{"formula": "PbThI₆", "sg": "P3̄1c, #163", "case": "temperature: 300 K", "xc": "r2SCAN+rVV10", "wavenumber below which modes carry 50% of the heat in a polycrystal with 100 nm grains [cm^-1]": 20, "wavenumber below which modes carry 90% of the heat in a polycrystal with 100 nm grains [cm^-1]": 111}